Compound, Symmetry, Case, Functional, Remark, Result
Bi2Ge3O9, #176, "W substitutional on Ge, 1/6 substitution", rVV10, -, energy of substitution 0.09 eV
CaZn3Ge2, C2/m, "(100) surface, 7.2 Å film", r2SCAN meta-GGA, doubtful, E_vac − E_F 3.80 eV
LiCa2TcH6, #225, -, DD-RSH-CAM, -, computed largest energy gap near the Fermi level 4.292 eV; computed energy gap between occupied and unoccupied states 4.292 eV
FeF2, -, "slab model of the (001) surface, roughly 10 angstroms thick", DFT-LDA, not the ground state, CBM depth below vacuum 5.10 eV